DFT results

formula, space group, system, method, remark, result
SnAuInLi, "F-43m, cubic", -, DFT (LDA), doubtful, mean Fermi velocity ⟨vF⟩ 8.563 10⁵ m/s
AgNi, "R-3m, rhombohedral", -, DFT (LDA), -, mean Fermi velocity ⟨vF⟩ 3.196 10⁵ m/s; largest local spin magnetic moment μ_spin 0.144 μ_B
MgSiSb2, "P4/mmm, tetragonal", -, DFT-PBE, doubtful, mean Fermi velocity ⟨vF⟩ 9.165 10⁵ m/s
CoTi, "Pm-3m, cubic", pressurized to 8 GPa, WC, -, mean Fermi velocity ⟨vF⟩ 3.363 10⁵ m/s
L12 SiNi3, -, -, DFT-r2SCAN, -, mean Fermi velocity ⟨vF⟩ 1.725 10⁵ m/s
PtAg3, "Pm-3m, cubic", (001) plane strained biaxially by +1.5%, DFT-r2SCAN, -, mean Fermi velocity ⟨vF⟩ 9.531 10⁵ m/s; elastic strain energy 1.509 meV atom⁻¹; mean in-plane stress (negative in compression) 1.203 GPa
CdSnS2, "P4/mmm, tetragonal", -, DFT-PBEsol, doubtful, mean Fermi velocity ⟨vF⟩ 6.656 10⁵ m/s
WZrSi2, "Pmmm, orthorhombic", -, DFT-PBEsol, -, mean Fermi velocity ⟨vF⟩ 5.438 10⁵ m/s
GaAgSe2, "P3m1, trigonal", -, DFT-PBEsol, doubtful, mean Fermi velocity ⟨vF⟩ 2.211 10⁵ m/s
SnMg2Cd, "F-43m, cubic", -, DFT (LDA), -, mean Fermi velocity ⟨vF⟩ 9.247 10⁵ m/s
HfZrCSe, R3m, -2.4% biaxial strain in the (0001) plane, DFT-PBE, doubtful, mean Fermi velocity ⟨vF⟩ 5.188 10⁵ m/s
SnAu2Eu, "Fm-3m, cubic", (110) plane strained biaxially by -1.2%, DFT-PBEsol, -, mean Fermi velocity ⟨vF⟩ 3.201 10⁵ m/s; largest local spin magnetic moment μ_spin 6.596 μ_B; elastic strain energy 2.072 meV atom⁻¹; mean in-plane stress (negative in compression) -1.290 GPa
L12 Al3Lu, -, (001) plane strained biaxially by +2%, DFT-PBE, doubtful, mean Fermi velocity ⟨vF⟩ 6.674 10⁵ m/s
VNbN2, "P3m1, trigonal", -, vdW-DF-cx, -, mean Fermi velocity ⟨vF⟩ 2.666 10⁵ m/s
Ti2SiGe, P-6m2, +1% biaxial strain in the (11-20) plane, DFT-PBEsol, -, mean Fermi velocity ⟨vF⟩ 2.978 10⁵ m/s; elastic strain energy 0.885 meV atom⁻¹; mean in-plane stress (negative in compression) 1.041 GPa
cubic ReO3, -, -, TPSS, -, mean Fermi velocity ⟨vF⟩ 8.492 10⁵ m/s
SnAg3, "Pm-3m, cubic", -, DFT (LDA), doubtful, mean Fermi velocity ⟨vF⟩ 11.85 10⁵ m/s
InAlNSb, R3m, -, DFT-PBEsol, doubtful, mean Fermi velocity ⟨vF⟩ 4.152 10⁵ m/s
Ga2NSb, "P-4m2, tetragonal", -, optB88-vdW, -, mean Fermi velocity ⟨vF⟩ 5.916 10⁵ m/s
FeZn2Si, "Fm-3m, cubic", pressurized to 12 GPa, DFT-PBEsol, doubtful, mean Fermi velocity ⟨vF⟩ 3.164 10⁵ m/s
B19 IrW, -, -, DFT-PBE, doubtful, mean Fermi velocity ⟨vF⟩ 5.531 10⁵ m/s
L12 InAg3, -, -, PBE+D3(BJ), -, mean Fermi velocity ⟨vF⟩ 12.14 10⁵ m/s
In2SbP, "P4mm, tetragonal", -, DFT (LDA), -, mean Fermi velocity ⟨vF⟩ 5.180 10⁵ m/s
Ag, Im-3m, -, RPBE, -, mean Fermi velocity ⟨vF⟩ 14.12 10⁵ m/s; C11 70.23 GPa; C12 74.08 GPa; C44 49.80 GPa